Calculations on ZnCu$_{2}$O$_{4}$ in Fd$\bar{3}$m, no. 227 with DFT-r2SCAN yield a net magnetization of 0.57 μB/atom.
Calculations on Li2MgZnSb2 in P-4m2 with r2SCAN+rVV10 yield a V/N of 22.6 Å³ per atom.
With DFT-r2SCAN, we obtain for Zn$_{2}$HgSi$_{3}$As$_{6}$(210) in Pna2$_{1}$, no. 33 (remark: may be polar) an E$_{surf}$ of 0.60 J m-2.
With DFT-r2SCAN, we obtain for Al$_{4}$Ga$_{2}$O$_{9}$ in P$\bar{3}$c1, no. 165 a modulus of rigidity of 140 GPa and a modulus of elasticity in tension of 354 GPa.
With DFT-r2SCAN, we obtain for B2 AuMg(110) a workfunction of 4.09 eV.
With DFT-r2SCAN, we obtain for W3Ni4Pd4 in C2/m a V/N of 13.4 Å³ per atom.
With DFT-r2SCAN, we obtain for LiSiAsTe in Pca21 a modulus of rigidity of 14 GPa and a modulus of elasticity in tension of 36 GPa.
Calculations on Ta$_{3}$Ru$_{4}$O$_{14}$ in P4$_{2}$/mnm, no. 136 with a learned potential, on a structure that the potential relaxed and DFT didn't yield a MLIP-relaxed volume (no DFT relaxation) of 10.95 Å³ per atom, an E$_{f}$ (MLIP energy and geometry, not DFT-relaxed) of -2.014 eV atom⁻¹ and an energy relative to competing phases from a machine-learning potential, on a geometry optimized with the potential but not with DFT of 31 meV atom⁻¹.
Calculations on dimolybdenum carbide (Mo$_{2}$C) in Pnnm, no. 58 with DFT-r2SCAN yield a V/N of 12.4 Å³ per atom.
Calculations on Sc$_{3}$Bi$_{2}$SbO$_{12}$(11$\bar{3}$) in P2/c, no. 13 with band alignment in G0W0 (on r2SCAN's bands) (remark: about 0.6 eV less on a face of like energy) yield a G₀W₀ ionisation potential (IP) of 8.86 eV and a G0W0 electron affinity of the most stable surface of 5.67 eV.
Calculations on AlGa$_{2}$Ni$_{3}$ in P1, no. 1 with DFT-r2SCAN yield a formation energy per atom of -0.48 eV atom⁻¹.
Calculations on Ba2Pt3Ag6Cd8 in R-3m with r2SCAN-L yield a V/N of 21.9 Å³ per atom.